Simulation summary

Compound, Space group, Theory, Result
CoSn8, P-62m, r2SCAN, ρλ along the worst axis 19.8 ×10⁻¹⁶ Ω m²
Li4BiCuO6, C2, r2SCAN, shortest Cu–O bond length 2.00 Å; shortest Li–O bond length 2.02 Å; shortest Bi–O bond length 2.09 Å